DFT-PBEsol predicts that the (010) surface of Sc3AlN4 (C2/m) (6.2 Å film) has a surface formation energy of 2.63 J/m2. SevenNet-0 (machine-learned potential) gives the (110) facet of Al2CoRu (P4/mmm) (10.3 Å thick) a surface formation energy of 2.36 J/m2.